Simulation summary

With r2SCAN meta-GGA, we obtain for HfZrZn2Ga4 (space group No. 139) a bulk elastic modulus of 116 GPa.

Calculations on Ti10Ga6N (space group No. 162) with PET-OMAD-S (machine-learned potential) yield a bulk elastic modulus of 122 GPa.